Computed values

crystal & space group & case & method & remark & result \\
\hline
cobalt nickel nitride Co$_{4}$Ni$_{4}$N & No. 139 & +3.6% uniaxial strain along [001], other dimensions held & HSE06 & doubtful & energy relative to the unstrained structure 10.85 meV/atom; stress along the uniaxial loading direction (positive for tension) 8.544 GPa \\
Cs2KHS2O8 & C2/m & - & DD-r2SCANH+SOC & - & calculated bandgap energy 9.97 eV \\